[LDA] rutile-type TiO2–SnO2 superlattice with (001) interfaces, 1 and 3 cation planes in turn, stress-free, space group Cmmm, the ideal rutile cell's axes a ≤ b, single domain at 0 K and fixed strain (remark: the same calculation in r2SCAN+rVV10 missed its lab check; undoped rutile TiO2 comes out much too soft): minimum principal static relative permittivity = 18.6, middle eigenvalue of the static dielectric tensor = 19.7, highest principal value of the static permittivity tensor = 22.0
[r2SCAN] junction with 4 monolayers of bcc Ta(110) between two fcc Ir(111) electrodes, listed from the bottom up, matched at 6:5:6 surface cells, strained by up to 0.9%, each crystal's close-packed rows turned from the last one's by 19° then 19°, the two leads twinned (remark: an idealized interface): interplanar spacing across the interface between the lower Ir and the Ta = 2.30 Å, minimum Ir-Ta distance between the bottom Ir layer and the Ta layer = 2.51 Å